Computed values

Compound  Space group  System  Theory  Volume that one added Ag atom takes up [Å³]  Change of the cell's net moment with one Ag atom added [μB]
Sn4Se3S5  Cm  interstitial Ag  r2SCAN+rVV10  17.4  0.00